Simulation summary

| formula | case | functional | remark | binding energy offset of the hafnium 4f7/2 photoemission peak from the substrate's own peak [eV] | initial-state contribution to the Hf 4f7/2 core-level shift relative to the substrate peak [eV] | core-hole screening contribution to the Hf 4f7/2 BE shift relative to the substrate signal [eV] |
|---|---|---|---|---|---|---|
| HfO2(-111) (monoclinic, hydroxylated, 2.3 terminal OH nm⁻² + 2.3 bridging OH nm⁻²) | surface Hf atom (bonded to 6 O, and to Cl of the adsorbate; 1.6 Å below the adsorbate-free surface's top heavy atom; one of 2 alike) beside the adsorbed product of the step O-H* + Si(nPr)Cl3 → O-Si(nPr)Cl2* + HCl, adsorbed at an areal density of 0.76/nm² | r2SCAN ΔSCF on r2SCAN+rVV10 geometries | its lab check passed, but had no case like this; the product may have lower forms; less sure for a transition metal in a compound | 0.22 | 0.15 | 0.07 |